{"formula": "cleavage of the Ge–Si bond by HF in water for the GeH(SiH₃)F-SiH₃ cluster model of SiGe", "case": "explicit solvation by 3 further H2O, 1 mol dm⁻³ etchant, by an associative mechanism", "xc": "LC-ωPBE-D3(BJ)/SMD//B3LYP-D4", "remark": "this method missed its lab check; in ωB97M-V/SMD it lies below a neighboring minimum, so is no barrier from that side", "first transition-state Gibbs energy referenced to infinitely separated reactants (germanium–fluorine bond formation and 2 hydrogen transfers, 25 °C) [kJ mol⁻¹]": 35.8}
{"formula": "the aqueous cleavage of the Si-O bond of Si(OH)3-OSi(OH)F2 (a cluster model of SiO2) by water", "case": "3 further explicit waters, in pure water, associative path", "xc": "LC-ωPBE-D3(BJ)/SMD//B3LYP-D4", "remark": "this method missed its lab check; in ωB97M-V/SMD it lies below a neighboring minimum, so is no barrier from that side", "first transition-state Gibbs energy referenced to infinitely separated reactants (silicon–oxygen bond formation and 2 hydrogen transfers, 25 °C) [kJ mol⁻¹]": 62.1, "G(TS2) − G(separated reactants) for Si–O bond breaking with H transfer at 25 °C [kJ mol⁻¹]": 67.6}
{"formula": "aqueous germanium–hydrogen bond oxidation in the Ge(SiH₃)F₂–H cluster model of SiGe with H₂O₂ as the oxidant", "case": "3 extra explicit H2O, [etchant] = 1 M, multistep oxidation pathway", "xc": "ωB97M-V/C-PCM//B3LYP-D4", "remark": "this method missed its lab check; in ωB97M-V/SMD it lies below a neighboring minimum, so is no barrier from that side", "activation free energy ΔG‡ from the isolated reactants to TS1 at 25 °C (H transfer with formation of the Ge-O bond) [kJ mol⁻¹]": 47.9}
{"formula": "aqueous Si-Ge scission with F⁻ as the etching species (SiH₂F-GeH₃ cluster for SiGe)", "case": "explicit solvation by 3 further H2O, 1 mol dm⁻³ etchant, by an associative mechanism", "xc": "PBE0-D3(BJ)/SMD//B3LYP-D4", "remark": "this method missed its lab check; no saddle was found, so a constrained structure stands in for it; in ωB97M-V/SMD it lies below a neighboring minimum, so is no barrier from that side", "Gibbs free energy of the first transition state (Si-F bond formation) relative to the separated reactants at 25 °C [kJ mol⁻¹]": 31.4}
{"formula": "aqueous cleavage of the Si-Si bond of Si(OSiH3)3-SiH3 (a cluster model of silicon under its native oxide) by F⁻", "case": "explicit solvation by 3 further H2O, 1 mol dm⁻³ etchant, by an associative mechanism", "xc": "LC-ωPBE-D3(BJ)/SMD//B3LYP-D4", "remark": "this method missed its lab check; in ωB97M-V/SMD it lies below a neighboring minimum, so is no barrier from that side", "Gibbs free energy of the first transition state (Si-F bond formation) relative to the separated reactants at 25 °C [kJ mol⁻¹]": 50.4}
{"formula": "Si-Si bond-breaking attack of HF₂⁻(aq) on the SiH₂F-SiH₃ cluster model of silicon", "case": "explicit solvation by 3 further H2O, 1 mol dm⁻³ etchant, by an associative mechanism", "xc": "ωB97M-V/SMD//B3LYP-D4", "remark": "this method missed its lab check; no saddle was found, so a constrained structure stands in for it", "Gibbs free energy of the first transition state (Si-F bond formation) relative to the separated reactants at 25 °C [kJ mol⁻¹]": 29.9}
{"formula": "aqueous cleavage of the Si-O bond of Si(CH3)2(OSi(CH3)3)-OSi(CH3)3 by OH⁻", "case": "explicit solvation by 3 further H2O, 1 mol dm⁻³ etchant, by an associative mechanism", "xc": "PBE0-D3(BJ)/SMD//B3LYP-D4", "remark": "this method missed its lab check; in ωB97M-V/SMD it lies below a neighboring minimum, so is no barrier from that side", "Gibbs free energy of the first transition state (Si-O bond formation) relative to the separated reactants at 25 °C [kJ mol⁻¹]": 88.6}
{"formula": "Si–Si bond rupture on H₂O attack in aqueous medium (silicon represented by the cluster Si(OH)₃–SiH₃)", "case": "1 further explicit water, in pure water, associative path", "xc": "ωB97M-V/C-PCM//B3LYP-D4", "remark": "this method missed its lab check; in ωB97M-V/SMD it lies below a neighboring minimum, so is no barrier from that side", "Gibbs free energy of the first transition state (Si-O bond formation) relative to the separated reactants at 25 °C [kJ mol⁻¹]": 66.1}
{"formula": "aqueous oxidation of the Si-Si bond of SiF-Si at a corner of a ten-atom cage cut from silicon and capped with H, as on a (111) face (a cluster model of silicon) by H2O2", "case": "3 extra explicit H2O, [etchant] = 1 M, multistep oxidation pathway", "xc": "ωB97M-V/SMD//B3LYP-D4", "remark": "this method missed its lab check; in ωB97M-V/SMD it lies below a neighboring minimum, so is no barrier from that side", "activation free energy ΔG‡ from the isolated reactants to TS1 at 25 °C (H transfer with formation of the Si-O bond) [kJ mol⁻¹]": 64.1}
{"formula": "hydrolytic cleavage of the germanium–oxygen bond of the GeO₂ model compound Ge(OH)₃-OGeH₃ by H2O in an aqueous medium", "case": "3 additional explicit water molecules, pure water, associative mechanism", "xc": "r²SCAN-D4/SMD//B3LYP-D4", "remark": "this method missed its lab check; in ωB97M-V/SMD it lies below a neighboring minimum, so is no barrier from that side", "Gibbs free energy of the first transition state (Ge-O bond formation) relative to the separated reactants at 25 °C [kJ mol⁻¹]": 29.6, "ΔG(TS2, 2 H transfers) vs. separated reactants at 25 °C [kJ mol⁻¹]": 44.2, "free energy of the H-transfer transition state TS3 relative to the isolated reactants at 25 °C [kJ mol⁻¹]": 43.1}
{"formula": "breaking of the germanium-germanium bond in GeF₃-GeH₃ (a molecular model of germanium) by the HF₂⁻ ion in water", "case": "explicit solvation by 3 further H2O, 1 mol dm⁻³ etchant, by an associative mechanism", "xc": "PBE0-D3(BJ)/SMD//B3LYP-D4", "remark": "this method missed its lab check; no saddle was found, so a constrained structure stands in for it", "Gibbs free energy of the first transition state (Ge-F bond formation) relative to the separated reactants at 25 °C [kJ mol⁻¹]": 36.1}
{"formula": "Si–O bond-breaking reaction SiF₃-OGe(OH)₃ + F⁻ in water (SiGe oxide cluster model)", "case": "explicit solvation by 3 further H2O, 1 mol dm⁻³ etchant, by an associative mechanism", "xc": "r²SCAN-D4/SMD//B3LYP-D4", "remark": "this method missed its lab check; no saddle was found, so a constrained structure stands in for it; in ωB97M-V/SMD it lies below a neighboring minimum, so is no barrier from that side", "Gibbs free energy of the first transition state (Si-F bond formation) relative to the separated reactants at 25 °C [kJ mol⁻¹]": 1.8}
{"formula": "aqueous cleavage of the Ge-Ge bond of Ge(GeH3)(OH)2-GeH3 (a cluster model of germanium) by two HF", "case": "3 extra explicit H2O, [preassociated etchant] = 1 M, associative mechanism", "xc": "PBE0-D3(BJ)/SMD//B3LYP-D4", "remark": "this method missed its lab check; in ωB97M-V/SMD it lies below a neighboring minimum, so is no barrier from that side", "first transition-state Gibbs energy referenced to infinitely separated reactants (germanium–fluorine bond formation and 2 hydrogen transfers, 25 °C) [kJ mol⁻¹]": 48.4}
{"formula": "aqueous reaction in which the HO₂⁻ anion oxidizes the gallium–arsenic bond of the GaAs model cluster Ga(OH)₂(H₂O)-AsH₂", "case": "3 extra explicit H2O, [etchant] = 1 M, multistep oxidation pathway", "xc": "ωB97M-V/C-PCM//B3LYP-D4", "remark": "this method missed its lab check; probably too high, as this functional overestimates saddles with a long O-O bond; includes the metal's uptake of water; the metal may hold too few waters", "Gibbs energy of the first transition state relative to the separated reactants (As-O forms, O-O breaks and 2 H transfers, 25 °C) [kJ/mol]": 46.9}
{"formula": "F⁻-mediated aqueous Si–N bond hydrolysis in the SiF₃-N(SiH₃)₂ cluster model of SiN_x", "case": "explicit solvation by 3 further H2O, 1 mol dm⁻³ etchant, by an associative mechanism", "xc": "r²SCAN-D4/SMD//B3LYP-D4", "remark": "this method missed its lab check; no saddle was found, so a constrained structure stands in for it; in ωB97M-V/SMD it lies below a neighboring minimum, so is no barrier from that side", "Gibbs free energy of the first transition state (Si-F bond formation) relative to the separated reactants at 25 °C [kJ mol⁻¹]": 23.4}
{"formula": "the aqueous cleavage of the Ga-O bond of Ga(OH)2(H2O)-OGa(OH)2(H2O) (a cluster model of Ga2O3) by HF2⁻", "case": "3 further explicit waters, etchant at 1 mol/L, a path on which the metal first binds the new group", "xc": "PBE0-D3(BJ)/SMD//B3LYP-D4", "remark": "this method missed its lab check; in ωB97M-V/SMD it lies below a neighboring minimum, so is no barrier from that side; includes the metal's uptake of water; the metal may hold too few waters; forms with a further bridge, which can be much lower, were left out", "activation free energy ΔG‡ from the isolated reactants to TS1 at 25 °C (H transfer with formation of the Ga-F bond) [kJ mol⁻¹]": 8.5, "ΔG(TS2, Ga–F formation + H transfer) vs. separated reactants at 25 °C [kJ mol⁻¹]": -9.5, "ΔG(TS3, Ga–O cleavage) vs. separated reactants at 25 °C [kJ mol⁻¹]": -14.3}
{"formula": "wet-etch step in which aqueous H₂O₂ breaks the Si-O bond of the SiO₂ cluster model Si(OSiH₃)₂(OH)-OSiH₃ while keeping its own O-O bond", "case": "explicit solvation by 3 further H2O, 1 mol dm⁻³ etchant, by an associative mechanism", "xc": "ωB97M-V/C-PCM//B3LYP-D4", "remark": "this method missed its lab check; in ωB97M-V/SMD it lies below a neighboring minimum, so is no barrier from that side", "activation free energy ΔG‡ from the isolated reactants to TS1 at 25 °C (H transfer with formation of the Si-O bond) [kJ mol⁻¹]": 80.2}
{"formula": "the aqueous cleavage of the Si-Ge bond of SiH2F-GeH3 (a cluster model of SiGe) by water", "case": "3 further explicit waters, in pure water, associative path", "xc": "PBE0-D3(BJ)/SMD//B3LYP-D4", "remark": "this method missed its lab check; in ωB97M-V/SMD it lies below a neighboring minimum, so is no barrier from that side", "first transition-state Gibbs energy referenced to infinitely separated reactants (silicon–oxygen bond formation and 2 hydrogen transfers, 25 °C) [kJ mol⁻¹]": 59.8}
{"formula": "aqueous cleavage of the Ge-Si bond of GeH-Si at a corner of a ten-atom cage cut from silicon and capped with H, as on a (111) face, with Si elsewhere (a cluster model of SiGe) by OH⁻", "case": "3 extra explicit H2O, [etchant] = 1 M, direct route, no adduct", "xc": "ωB97M-V/SMD//B3LYP-D4", "remark": "this method missed its lab check; no saddle was found, so a constrained structure stands in for it", "G_rel(TS1) for Ge-O formation, Ge-Si scission and H transfer (T = 25 °C, separated reactants = 0) [kJ mol⁻¹]": 116.7}
{"formula": "aqueous oxidation of the Si-Si bond of SiF-Si across the dimer of a nine-atom cage cut from Si(100) and capped with H (a cluster model of silicon) by H2O2", "case": "3 extra explicit H2O, [etchant] = 1 M, multistep oxidation pathway", "xc": "PBE0-D3(BJ)/SMD//B3LYP-D4", "remark": "this method missed its lab check; in ωB97M-V/SMD it lies below a neighboring minimum, so is no barrier from that side", "activation free energy ΔG‡ from the isolated reactants to TS1 at 25 °C (H transfer with formation of the Si-O bond) [kJ mol⁻¹]": 61.8}
{"formula": "wet-etch step in which H₃PO₄ in water breaks the Si-C bond of the SiC or SiCO model cluster Si(OH)₃-CH₂SiH₃", "case": "dissociative reaction path, 1 M etchant, 3 added explicit waters", "xc": "ωB97M-V/SMD//B3LYP-D4", "remark": "this method missed its lab check; in ωB97M-V/SMD it lies below a neighboring minimum, so is no barrier from that side", "relative Gibbs free energy of transition state 1 (H transfer, 25 °C, separated reactants = 0) [kJ mol⁻¹]": 147.2, "ΔG(isolated reactants → transition state 2) for Si–C cleavage accompanied by H transfer at 25 °C [kJ mol⁻¹]": 135.0, "free energy of the H-transfer transition state TS3 relative to the isolated reactants at 25 °C [kJ mol⁻¹]": 124.3}
{"formula": "H₂O₂-induced Si–Ge bond oxidation in aqueous medium for a cluster mimicking SiGe beneath a native oxide film (Si(OSiH₃)₃-GeH₃)", "case": "3 extra explicit H2O, [etchant] = 1 M, multistep oxidation pathway", "xc": "ωB97M-V/SMD//B3LYP-D4", "remark": "this method missed its lab check; in ωB97M-V/SMD it lies below a neighboring minimum, so is no barrier from that side", "first transition-state Gibbs energy referenced to infinitely separated reactants (silicon–oxygen bond formation and 4 hydrogen transfers, 25 °C) [kJ mol⁻¹]": 99.4}
{"formula": "the aqueous cleavage of the Ge-O bond of Ge(GeH3)3-OH (a cluster model of germanium) by H3PO4", "case": "3 further explicit waters, etchant at 1 mol/L, associative path", "xc": "PBE0-D3(BJ)/SMD//B3LYP-D4", "remark": "this method missed its lab check; no saddle was found, so a constrained structure stands in for it", "Gibbs free energy of the first transition state (Ge-O bond formation) relative to the separated reactants at 25 °C [kJ mol⁻¹]": 52.1}
{"formula": "the aqueous cleavage of the Ge-Ge bond of Ge(GeH3)2F-GeH3 (a cluster model of germanium) by F⁻", "case": "3 further explicit waters, etchant at 1 mol/L, associative path", "xc": "LC-ωPBE-D3(BJ)/SMD//B3LYP-D4", "remark": "this method missed its lab check; no saddle was found, so a constrained structure stands in for it; in ωB97M-V/SMD it lies below a neighboring minimum, so is no barrier from that side", "Gibbs free energy of the first transition state (Ge-F bond formation) relative to the separated reactants at 25 °C [kJ mol⁻¹]": 32.0}
{"formula": "Si–N bond cleavage by H₃PO₄ together with H₃O⁺ in the silicon nitride cluster model Si(NHSiH₃)₃-NH₂ in aqueous solution", "case": "3 extra explicit H2O, [preassociated etchant] = 1 M, associative mechanism", "xc": "ωB97M-V/SMD//B3LYP-D4", "remark": "this method missed its lab check; in ωB97M-V/SMD it lies below a neighboring minimum, so is no barrier from that side", "Gibbs free energy of the first transition state (Si-O bond formation) relative to the separated reactants at 25 °C [kJ mol⁻¹]": -10.2}
{"formula": "HF-assisted hydrolysis of the Si–O bond in the SiO₂ cluster model Si(OH)₂F-OSi(OH)₃ in aqueous solution", "case": "explicit solvation by 3 further H2O, 1 mol dm⁻³ etchant, by an associative mechanism", "xc": "r²SCAN-D4/SMD//B3LYP-D4", "remark": "this method missed its lab check; in ωB97M-V/SMD it lies below a neighboring minimum, so is no barrier from that side", "Gibbs free energy of the first transition state (Si-O bond formation) relative to the separated reactants at 25 °C [kJ mol⁻¹]": 36.9}
{"formula": "Si–H oxidation in SiH(GeH₃)F–H (SiGe model cluster) by HO₂⁻(aq)", "case": "3 extra explicit H2O, [etchant] = 1 M, multistep oxidation pathway", "xc": "LC-ωPBE-D3(BJ)/SMD//B3LYP-D4", "remark": "this method missed its lab check; no saddle was found, so a constrained structure stands in for it; in ωB97M-V/SMD it lies below a neighboring minimum, so is no barrier from that side", "Gibbs free energy of the first transition state (Si-O bond formation) relative to the separated reactants at 25 °C [kJ mol⁻¹]": 21.3}
{"formula": "the aqueous cleavage of the Si-O bond of SiF3-OSi(CH3)3 (a cluster model of a silylated oxide or low-k film) by F⁻", "case": "3 further explicit waters, etchant at 1 mol/L, associative path", "xc": "ωB97M-V/C-PCM//B3LYP-D4", "remark": "this method missed its lab check; no saddle was found, so a constrained structure stands in for it", "Gibbs free energy of the first transition state (Si-F bond formation) relative to the separated reactants at 25 °C [kJ mol⁻¹]": 43.9}
{"formula": "Si–Si bond rupture on H₂O attack in aqueous medium (silicon represented by the cluster SiH₂(OH)–SiF₃)", "case": "3 additional explicit water molecules, pure water, associative mechanism", "xc": "r²SCAN-D4/SMD//B3LYP-D4", "remark": "this method missed its lab check; in ωB97M-V/SMD it lies below a neighboring minimum, so is no barrier from that side; the vibrations don't confirm a saddle", "Gibbs free energy of the first transition state (Si-O bond formation) relative to the separated reactants at 25 °C [kJ mol⁻¹]": 24.0}
{"formula": "F⁻-induced scission of the Ge-H bond of GeH(GeH₃)F-H (a Ge model cluster) in water", "case": "explicit solvation by 3 further H2O, 1 mol dm⁻³ etchant, by an associative mechanism", "xc": "r²SCAN-D4/SMD//B3LYP-D4", "remark": "this method missed its lab check; no saddle was found, so a constrained structure stands in for it; in ωB97M-V/SMD it lies below a neighboring minimum, so is no barrier from that side", "Gibbs free energy of the first transition state (Ge-F bond formation) relative to the separated reactants at 25 °C [kJ mol⁻¹]": 32.9}
{"formula": "reaction of SiH₃-OH with HF in water that breaks the Si-O bond", "case": "explicit solvation by 3 further H2O, 1 mol dm⁻³ etchant, by an associative mechanism", "xc": "r²SCAN-D4/SMD//B3LYP-D4", "remark": "this method missed its lab check; in ωB97M-V/SMD it lies below a neighboring minimum, so is no barrier from that side", "first transition-state Gibbs energy referenced to infinitely separated reactants (silicon–fluorine bond formation and 2 hydrogen transfers, 25 °C) [kJ mol⁻¹]": 44.0, "ΔG(TS2, 2 H transfers) vs. separated reactants at 25 °C [kJ mol⁻¹]": 41.7}
{"formula": "aqueous cleavage of the Si-O bond of Si(OSi(OH)3)2(OH)-OSi(OH)3 (a cluster model of SiO2) by water", "case": "3 additional explicit water molecules, pure water, associative mechanism", "xc": "ωB97M-V/C-PCM//B3LYP-D4", "remark": "this method missed its lab check; in ωB97M-V/SMD it lies below a neighboring minimum, so is no barrier from that side", "activation free energy ΔG‡ from the isolated reactants to TS1 at 25 °C (H transfer with formation of the Si-O bond) [kJ mol⁻¹]": 74.2}